DFT results

Crystal	Space group	Method	E_f [eV/atom]
TiMo3	Cmmm	r2SCAN	-0.06